DFT (PBEsol) gives Pd1 Pt1 Si2 (Pmn2_1) (2 + 2 superlattice) a mean distance from Pt to its 10 nearest neighbours of 2.663 Å.

DFT (PBE) gives PdPtNi2Ge4 (Pm) (2 + 2 superlattice) a mean distance from Pt to its 10 nearest neighbours of 2.732 Å and a mean distance from Pd to its 10 nearest neighbours of 2.729 Å.